Hf3Zr2N5 [#71], neutral N vacancy defect (VN) (site 2 of 3), 30 atoms/cell by GGA-PBEsol → mean outward shift of the defect site's first shell of neighbours 0.041 Å, largest shift of a host atom 0.050 Å
rutile rhodium(IV) oxide (001), slab thickness = 4.6 Å by GGA-PBEsol → surface energy 2.5 J/m2